Computed values

rhombohedral bismuth triselenide in R3̄m, No. 166, gadolinium substituting for bismuth (GdBi), substituted fraction x = 1/14; SevenNet-0+D3(BJ) (machine-learned potential); substitutional energy -3.56 eV
Sc₃InS₆ in R3, No. 146, arsenic substituting for sulfur (AsS) (site 2 of 2), substituted fraction x = 1/24; MACE-MPA-0 (machine-learned potential); substitutional energy 2.09 eV
LaSc₂Zn in P4/mmm, No. 123, lutetium substituting for scandium (LuSc), substituted fraction x = 1/16; hybrid DFT (HSE06); substitutional energy -0.02 eV
RhZnSb in F-43m, Bi substituting for Sb, 1 in 8; rev-vdW-DF2 (remark: doubtful: it includes the strain energy of another functional's geometry); substitutional energy 0.55 eV